With PBEsol, we obtain for a neutral Bi vacancy defect (site 1 of 2) in CaCdBi₄O₁₂ (space group No. 6) (cell size N_atoms = 36) a net spin moment of the cell of 5 μB and a largest spin moment on one atom of 0.615 μB.